[rev-vdW-DF2] AlH(CH3)Cl on Al/Cu-terminated η2-CuAl(001) (axis setting b < c < a): shortest bond from adsorbate Al to surface Cu = 2.46 Å, shortest bond from adsorbate Al to surface Al = 2.71 Å, shortest bond from adsorbate Cl to surface Al = 2.38 Å, shortest bond from adsorbate H to surface Al = 1.72 Å, Al-C bond length within the adsorbate = 1.96 Å, C-H bond length within the adsorbate = 1.10 Å